Calculated properties

harmonic transition-state theory on optB88-vdW//rev-vdW-DF2 gives the reaction Sc(cyclo[CCHCHCHCH])Cp2* → ScCp2* + cyclo[CCHCHCHCH]* on Al/Sc-terminated Al3Sc(111) (remark: the same calculation in rev-vdW-DF2 missed its lab check on barriers; the surface itself rearranges) a log10 of the forward rate constant in s⁻¹ (200 °C) of 4.5, a log10 of the forward rate constant in s⁻¹ (300 °C) of 5.8, a log10 of the forward rate constant in s⁻¹ (400 °C) of 6.8 and a log10 of the backward rate constant in s⁻¹ (300 °C, per site at unit coverages) of 8.0.

HSE06 predicts that a Si dangling bond (backed by two N and one O) near the interface of Si2N2O on Si(001) (3.5 Å into the amorphous Si2N2O from interface 1) (remark: one site in one model; shallow levels aren't counted) has a stable charge across the gap of Si of 0.00 e.

r²SCAN on HSE06 geometries gives a vanadium interstitial in diamond cubic silicon (charge 0, spin 5/2, about Td symmetry, nucleus: V with 10 Si at 2.49 to 2.73 Å, part of the defect and with the most spin) (remark: the ground state is unsure) a net spin on the atom (in its Voronoi cell) of 2.714 electrons.

r²SCAN+rVV10 gives a neutral Ga atom on Si's site in clean germanium-terminated silicon (001) surface, 2×1 (2.36 nm² cell) (remark: this method missed its lab check; may include the trapping of the dopant's carrier) a segregation energy from the ninth atomic layer to the second atomic layer (negative if favourable) of -0.45 eV, a segregation energy from the ninth atomic layer to the third atomic layer (between the dimer rows) (negative if favourable) of -0.20 eV, a segregation energy from the ninth atomic layer to the third atomic layer (under a dimer row) (negative if favourable) of -0.46 eV, a segregation energy from the ninth atomic layer to the fourth atomic layer (between the dimer rows) (negative if favourable) of -0.15 eV, a segregation energy from the ninth atomic layer to the fourth atomic layer (under a dimer row) (negative if favourable) of -0.15 eV and a segregation energy from the ninth atomic layer to the sixth atomic layer (negative if favourable) of -0.04 eV.

r²SCAN+rVV10 predicts that the added Co atom (originally bonded to 4 Cl) carrying 1 py (py = pyridine) on CoCl₂(101̄4) with a single CoCl₂ unit added (1.49 nm² cell) has a Bader charge of the Co atom of 1.18 e, a total Bader charge of the ligands of 0.14 e, an outward displacement of the Co atom of 0.55 Å, a length of the Co atom's shortest bond to the surface of 2.23 Å and a number of the Co atom's remaining bonds to the surface of 3.

r²SCAN+rVV10 predicts that a (001)-oriented ferroelectric PbTiO₃ film (P4mm) sandwiched between short-circuited TiN(001) electrodes (16 cation planes thick, ending in TiO2 below and PbO above, rock-salt TiN strained to fit the film, abrupt single-domain model, polarized away from the top interface, planes counted from the interface that the polarization points away from) (remark: not checked against measurements; the electrode is strained by up to 8.1%) has a density of states at the Fermi level in cation plane 13 of 0.0063 per eV per cation, a density of states at the Fermi level in cation plane 14 of 0.62 per eV per cation, a density of states at the Fermi level in cation plane 15 of 0.0048 per eV per cation and a density of states at the Fermi level in cation plane 16 of 0.084 per eV per cation.

r²SCAN+rVV10 predicts that a single Cl adatom on Cu(111) (remark: not checked against measurements) has an adsorption energy from the free atom (negative if bound) of -3.520 eV.

B2GP-PLYP-D3(BJ)//ωB97X-D3(BJ) gives the dissociative (e,2e) reaction of gas-phase PFBr₂ leading to neutral PFBr and the Br⁺ ion (remark: not checked against measurements) a thermochemical threshold energy at 0 K of 14.37 eV.